{"compound": "monoclinic (P21/c) ZrO₂ with Y on 6.25% of cation sites and Cl on 3.12% of anion sites", "system": "fully relaxed, single Zr₃₀Y₂O₆₂Cl₂ SQS", "method": "DFT (PBEsol)", "remark": "not checked against measurements", "theoretical bandgap energy (counting any defect levels) [eV]": 3.58}
{"compound": "clean Si₀.₅Ge₀.₅(100)-p(2×2) with buckled dimers", "system": "etch step CHF3(g) → CHF2 (on 1 Ge) + F (on 1 Si) (CHF3 breaking its C-F bond), 1.22 nm² supercell", "method": "r2SCAN+rVV10", "remark": "one random arrangement of the alloy", "transition-state shift in the cell's outward dipole moment, referenced to the surface before the step [e Å]": 0.25, "Hirshfeld charge on the reacting Si atom at the transition state [e]": 0.10, "Hirshfeld charge on the reacting C atom at the transition state [e]": 0.29, "Hirshfeld charge on the reacting F atom at the transition state [e]": -0.13, "dipole change Δμ per cell along the outward surface normal (adsorbed-product state minus starting surface) [e Å]": -0.22}
{"compound": "[Cu(H₂O)₆]²⁺ + C₁₀H₈N₂ = [Cu(C₁₀H₈N₂)(H₂O)₄]²⁺ + 2 H₂O (aqueous)", "system": "ligand, in any protonation state: 2,2′-bipyridine", "method": "ωB97M-V/SMD//B3LYP-D4 with no outer waters", "remark": "this method missed its lab check; the method's mean absolute error on like measurements is 9.3 log units", "log10 of the association constant at 25 °C": 15.4, "standard-state reaction Gibbs free energy (25 °C) [kJ mol⁻¹]": -87.9}
{"compound": "clean rutile SnO₂(110) surface", "system": "etch step PF3(g) → F (on 1 Sn) + PF2 (on 1 O and 1 Sn) (PF3 breaking its P-F bond), 1.29 nm² supercell", "method": "r2SCAN+rVV10", "remark": "sensitive to the slab's thickness; charges from the smooth valence density", "combined Bader charge at the saddle point of the atoms originally in the gas phase [e]": 0.01, "q_Bader summed over the atoms from the gas (adsorbed product state) [e]": 0.03}
{"compound": "a-Ta₂O₅ with OH coverage of 4.7 nm⁻²", "system": "Si atom (bonded to N and 3 C) of intact adsorbed SiMe3(NMe2), at a coverage of 0.79/nm²", "method": "HSE06 ΔSCF on r2SCAN+rVV10 geometries", "remark": "its lab check passed, but had no case like this; one small patch, and a learned potential made the glass; the surface is metastable, as it has a lower form; at best metastable, as a reacted form is lower", "EB(Si 2p3/2) (adsorbate-free surface E_vac = 0, calibrated to one experimental line) [eV]": 105.29}
{"compound": "V_O–2H complex near the SiO₂/4H-SiC(11-20) interface", "system": "0.6 Å from interface 1 on the amorphous SiO₂ side", "method": "HSE06 hybrid DFT", "remark": "one site in one model; the passivant doesn't stay bonded at the defect; the defect moves or rebonds away from this site; not checked against measurements", "binding energy (positive if bound) relative to 2 separate atoms of interstitial H 2.1 Å into the amorphous SiO2 (Fermi level at the VBM of 4H-SiC) [eV]": 0.52}
{"compound": "rutile TiO2", "space_group": "P42/mnm", "system": "Os on Ti's site, charge +2, spin 1, about C2h symmetry, nucleus: Ti with 6 O at 1.92 to 2.01 Å, 3.6 Å from the atom with the most spin, mean of 2 alike", "method": "HSE06 hybrid DFT", "N↑ − N↓ in the atom's Voronoi cell [electrons]": 0.008, "integrated s spin density inside the atomic PAW sphere [electrons]": 0.001, "net p-electron spin within the atom's projector augmented-wave sphere [electrons]": 0.001, "Nd↑ − Nd↓ in the atom's PAW sphere [electrons]": 0.007}
{"compound": "amorphous ZrF₄", "system": "ligand transfer F* + AlCl(CH3)2 → Cl* + AlF(CH3)2, which hands Cl to a top Zr atom (originally bonded to 6 F), surface unit cell of 1.39 nm²", "method": "HSE06-D3(BJ)//r2SCAN+rVV10", "remark": "r2SCAN+rVV10 missed its lab check on barriers; a higher saddle may lie on the way; a lower path may exist; one site of one small amorphous model", "activation energy from the adsorbed state [eV]": 0.54, "energy of the transition state relative to the isolated reactants [eV]": -1.00, "backward barrier from the adsorbed product state [eV]": 0.41}